Simulation summary

r2SCAN predicts that the F–In complex (F_N–In_Ga) in wurtzite GaN (charge +2, atom: N with 3 Ga at 1.92 to 1.96 Å and 1 In at 2.07 Å, 2.1 Å from the defect) has a net Bader charge on N in the ground state of -1.58 e and a Bader charge difference Δq of N (defective minus pristine crystal) of 0.03 e.